Task: estimate the r2SCAN+rVV10//rev-vdW-DF2 result for CH2CCHCCH2 on the mixed aluminum/rhodium-terminated RhAl (110) surface (remark: the same calculation in rev-vdW-DF2 missed its lab check).
Answer: energy of formation from CH4(g) and H2(g) 5.95 eV

Task: estimate the ωB97X-D3(BJ) result for the product-side complex along the gas-phase abstraction path from NbBr5 + CH3 to NbBr4 + CH3Br (S = 1/2).
Answer: interatomic distance R(Nb-Br) for the bond cleaved during the reaction 2.79 Å, Mayer bond index of the Nb-Br bond that the reaction cleaves 0.42, C–Br distance (bond formed in the reaction) 1.93 Å and C-Br MBO (bond formed on reaction) 0.97

Task: estimate the r2SCAN + transition-state theory with r2SCAN vibrations result for purple gold (AuAl2) [Fm-3m] (stoichiometric composition) (remark: this method missed its lab check on diffusion in compounds; a lower path may exist).
Answer: activation energy for net-transport (not tracer) diffusion of Au at 300 °C 2.88 eV, log10 of the mass-transport (non-tracer) diffusion coefficient of Au in cm²/s at 100 °C -40.2, log10 of the mass-transport (non-tracer) diffusion coefficient of Au in cm²/s at 300 °C -26.7, log10 of the mass-transport (non-tracer) diffusion coefficient of Au in cm²/s at 400 °C -22.9, frequency factor D0 for net Au transport (not the tracer value) 0.05 cm²/s and ΔV* for Au diffusion (net transport, not tracer) -0.01 atomic volumes

Task: estimate the HSE06 result for oxygen vacancy near the Al2O3/Al0.25Ga0.75N(0001) interface (a-Al2O3/Al0.25Ga0.75N(000-1) N-face, interface 2, 1.7 Å into the a-Al2O3, site bonded to 3 Al, EF = E_VBM(Al0.25Ga0.75N), O2 molecule reference) (remark: one site in one model; the defect moves or rebonds away from this site; not checked against measurements).
Answer: ΔEf, charge state 0 6.31 eV

Q: What does a collision-limit estimate on ωB97M(2)//PBE0-D3(BJ) give for the gas-phase reaction SiMe3(NSi2H6) → SiMe3 + NSi2H6 (NSi2H6: disilylamido) (remark: not checked against measurements)?
A: The upper limit of log10 k∞ (k∞ in s⁻¹) at 200 °C is -34.4, the upper limit of log10 k∞ (k∞ in s⁻¹) at 300 °C is -24.9 and the upper limit of log10 k∞ (k∞ in s⁻¹) at 400 °C is -18.3.

Q: What does PBEsol give for migration of Pd atoms along the symmetric Σ7 [-111] tilt grain boundary on the (321) plane in fcc Au (remark: the same calculation in r2SCAN missed its lab check)?
A: The migration energy of the Pd–vacancy pair on Au sites along [-111] is 0.69 eV and the Em(Pd_i) along [1-45], interstitial or interstitialcy is 0.76 eV.

Task: estimate the PBE0-D3(BJ)//ωB97X-D3(BJ) result for the process TaClBr3(g) + e⁻ → TaBr3(g) + Cl⁺(g) + 2e⁻ (remark: not checked against measurements; a ground state's spin is unsure).
Answer: thermochemical threshold Eth(0 K) 17.46 eV

Task: estimate the r2SCAN+rVV10 result for an N atom (in C2H7AlN; bonded to 2 H and Al; accepting 3 H bonds from N) of the adsorbed product of the step N-AlEt2* + NH3 → N-AlEt(NH2)* + C2H6 (earlier: AlEt3 monomer binds at N-H and loses Et as C2H6) on β-Si3N4(0001) with 6.0 NH2 and 6.0 NH per nm² (coverage 0.67 per nm²) (remark: the product may have lower forms).
Answer: N–H bond length 1.02 Å, N–Al bond length 1.87 Å, minimum H···A hydrogen-bond distance with this atom as acceptor A and N as donor 1.92 Å and height z (z = 0 at the top heavy atom of the adsorbate-free surface) 0.8 Å

Task: estimate the HSE06-D3//r2SCAN+rVV10 result for AlMe3 adsorbed on fluorinated α-Al2O3(0001), with 5.1 terminal F and 5.1 bridging F per nm² (not dissociated, surface concentration 0.73E14 cm-2) (remark: not checked against measurements; partly dissociated, with a bond stretched by over 18%; at best metastable, as a reacted form is lower in r2SCAN+rVV10).
Answer: adsorption energy relative to ½ Al2Me6 -1.18 eV

Q: What does rev-vdW-DF2 give for Ag on W's site in free-standing monolayer 2H-WSe2 (remark: such values missed their lab check)?
A: The (−1/−2) thermodynamic transition level above the valence band edge is 1.93 eV, the (−1/−2) thermodynamic transition level below the conduction band edge is -0.33 eV and the charge-state transition energy E(-1/-2) on the absolute vacuum scale is -3.39 eV.

Q: What does B2GP-PLYP-D3(BJ)//ωB97X-D3(BJ) give for gaseous Ru(EtCp)2 (name: bis(ethylcyclopentadienyl)ruthenium)?
A: The vertical ionization energy is 7.20 eV.

Task: estimate the HSE06 ΔSCF on r2SCAN geometries result for As on Si's site next to B on C's site in 4H-SiC [P63mc] (4H polytype, charge 0, on the C site with 4 Si at 1.89 Å and the Si site with 4 C at 1.89 to 1.90 Å, atom: C with 3 Si at 1.88 to 1.90 Å and 1 As at 1.94 Å, 1.9 Å from the defect) (remark: such values missed their lab check).
Answer: C 1s binding energy shift with respect to the corresponding site in the pristine bulk 0.53 eV and C 1s core-level shift with respect to the site-averaged pristine bulk value 0.56 eV

Task: estimate the LAK result for C on O's site in a stack of amorphous HfO2 between TiN(001) electrodes with 5.2 more O per nm² (in the a-HfO2 dielectric, 8.1 Å from the terminating plane of the electrode at interface 1, first shell of 4 Hf, density per area 8.6×10¹³ cm⁻²) (remark: one site in one model; the defect moves or rebonds away from this site; includes another atom's leaving its site; includes a wider rearrangement of the stack; not checked against measurements).
Answer: formation energy E_form at the metal electrode's Fermi level (chemical potentials from graphite and the O2 molecule) 8.16 eV

Q: What does r2SCAN on HSE06 geometries give for a silicon dopant on a hafnium site paired with an oxygen vacancy in monoclinic hafnium dioxide (charge +1, spin 1/2, on the O site with 3 Hf at a mean 2.08 Å, about C1 symmetry, nucleus: Hf with 6 O at 2.02 to 2.29 Å, 3.8 Å from the atom with the most spin) (remark: hardly checked against measurements for such a metal; this charge is never the stable one; the orbital term is left out, and may be large; the isotropic part lacks core polarization)?
A: The ¹⁷⁷Hf isotropic hyperfine parameter a_iso is 239 MHz and the ¹⁷⁷Hf anisotropic hyperfine parameter b (A∥ = a + 2b) is 9.79 MHz.

Q: What does LAK on r2SCAN geometries give for an In atom (bonded to 4 O; to 5 O without the defect; 2.56 Å from the defect) at an O vacancy holding one H (charge +1; as H on metal; the missing O was bonded to 3 In and 1 Ga; nearest metals Ga at 2.1 Å, In at 2.2 Å, In at 2.3 Å, In at 2.6 Å and Zn at 3.6 Å) in amorphous In-Ga-Zn oxide (In:Ga:Zn = 3:2:1) (remark: such values missed their lab check, which had only other elements; a learned potential made the glass)?
A: The C_Q(¹¹⁵In) is 290 MHz.

Task: estimate the transition-state theory on RPBE-D3(0) on r2SCAN+rVV10 geometries result for one Ar atom on free-standing graphene with a divacancy whose 4 rim atoms are replaced by O (remark: not checked against measurements; rough, by a factor of ten or more; no tunnelling).
Answer: log10 k (through-sheet barrier-crossing rate k in s⁻¹ per opening, from gas at 1 bar, 25 °C) -92.3 and log10 k (through-sheet barrier-crossing rate k in s⁻¹ per opening, from gas at 1 bar, 400 °C) -37.7